Simulation summary

formula; space group; system; theory; result
orthorhombic CoGePa; Pnma; -; AMSET without the carriers' screening of phonons (r2SCAN's bands fitted to HSE06's, with spin-orbit coupling); "μ_p at 900 K from AMSET 18 cm²/(V s); AMSET power factor S²σ at optimal hole doping at 900 K 50.0 μW/(cm K²); S (AMSET, p = 10¹⁹ cm⁻³, T = 900 K) 197 uV/K; peak p-type ZT at 900 K with an assumed lattice thermal conductivity 1.69; μ_h (AMSET, 900 K, second-best axis) 20 cm²/(V s); polar optical phonon scattering rate of holes in the pure crystal at 900 K 70.9 per ps"
rhombohedral Bi3S6Sc; R-3; -; AMSET without the carriers' screening of phonons (r2SCAN's bands fitted to HSE06's, with spin-orbit coupling); "μ_p at 900 K from AMSET 1 cm²/(V s); AMSET power factor S²σ at optimal hole doping at 900 K 4.5 μW/(cm K²); S (AMSET, p = 10¹⁹ cm⁻³, T = 900 K) 569 uV/K; peak p-type ZT at 900 K with an assumed lattice thermal conductivity 0.36; μ_h (AMSET, 900 K, second-best axis) 1 cm²/(V s); polar optical phonon scattering rate of holes in the pure crystal at 900 K 567.4 per ps"
monoclinic Cu2HfSe3; C2/m; temperature: 900, bands: hse06, carriers: holes, doping: 19; AMSET without the carriers' screening of phonons (r2SCAN's bands fitted to HSE06's, with spin-orbit coupling); "μ_p at 900 K from AMSET 7 cm²/(V s); μ_h (AMSET, 900 K, second-best axis) 5 cm²/(V s); relative contribution of polar optical phonons to hole scattering in the pure crystal at 900 K 96 %; polar optical phonon scattering rate of holes in the pure crystal at 900 K 197.4 per ps; μ_h (p = 10¹⁹ cm⁻³, 900 K, AMSET) 7 cm²/(V s); hole conductivity σ_p from AMSET (10¹⁹ holes/cm³, 900 K) 10 S/cm"
cubic Al3As4Ga; P-43m; -; AMSET without the carriers' screening of phonons (r2SCAN's bands fitted to HSE06's, with spin-orbit coupling); "μ_p at 900 K from AMSET 34 cm²/(V s); AMSET power factor S²σ at optimal hole doping at 900 K 49.7 μW/(cm K²); S (AMSET, p = 10¹⁹ cm⁻³, T = 900 K) 475 uV/K; peak p-type ZT at 900 K with an assumed lattice thermal conductivity 1.57; μ_h (AMSET, 900 K, second-best axis) 34 cm²/(V s); polar optical phonon scattering rate of holes in the pure crystal at 900 K 74.1 per ps"
YAgSe2; P3m1; temperature: 900, bands: hse06, carriers: holes, doping: 19; AMSET without the carriers' screening of phonons (r2SCAN's bands fitted to HSE06's, with spin-orbit coupling); "μ_p at 900 K from AMSET 5 cm²/(V s); μ_h (AMSET, 900 K, second-best axis) 4 cm²/(V s); relative contribution of polar optical phonons to hole scattering in the pure crystal at 900 K 94 %; polar optical phonon scattering rate of holes in the pure crystal at 900 K 360.7 per ps; μ_h (p = 10¹⁹ cm⁻³, 900 K, AMSET) 5 cm²/(V s); hole conductivity σ_p from AMSET (10¹⁹ holes/cm³, 900 K) 8 S/cm"
orthorhombic Cs4InNbP4; P2_12_12; temperature: 900, bands: hse06, carriers: holes, doping: 19; AMSET without the carriers' screening of phonons (r2SCAN's bands fitted to HSE06's, with spin-orbit coupling); "μ_p at 900 K from AMSET 1 cm²/(V s); μ_h (AMSET, 900 K, second-best axis) 1 cm²/(V s); relative contribution of polar optical phonons to hole scattering in the pure crystal at 900 K 95 %; polar optical phonon scattering rate of holes in the pure crystal at 900 K 1012.8 per ps; μ_h (p = 10¹⁹ cm⁻³, 900 K, AMSET) 1 cm²/(V s); hole conductivity σ_p from AMSET (10¹⁹ holes/cm³, 900 K) 1 S/cm"
rhombohedral CsTe2Y; R-3m; temperature: 900, bands: hse06, carriers: holes, doping: 19; AMSET without the carriers' screening of phonons (r2SCAN's bands fitted to HSE06's, with spin-orbit coupling); "μ_p at 900 K from AMSET 6 cm²/(V s); μ_h (AMSET, 900 K, second-best axis) 8 cm²/(V s); relative contribution of polar optical phonons to hole scattering in the pure crystal at 900 K 96 %; polar optical phonon scattering rate of holes in the pure crystal at 900 K 465.8 per ps; μ_h (p = 10¹⁹ cm⁻³, 900 K, AMSET) 5 cm²/(V s); hole conductivity σ_p from AMSET (10¹⁹ holes/cm³, 900 K) 9 S/cm"
tetragonal Ag2GeMgTe4; I-4; -; AMSET without the carriers' screening of phonons (r2SCAN's bands fitted to HSE06's, with spin-orbit coupling); "μ_p at 900 K from AMSET 25 cm²/(V s); AMSET power factor S²σ at optimal hole doping at 900 K 20.1 μW/(cm K²); S (AMSET, p = 10¹⁹ cm⁻³, T = 900 K) 439 uV/K; μ_h (AMSET, 900 K, second-best axis) 24 cm²/(V s); polar optical phonon scattering rate of holes in the pure crystal at 900 K 86.3 per ps; relative contribution of polar optical phonons to hole scattering in the pure crystal at 900 K 88 %"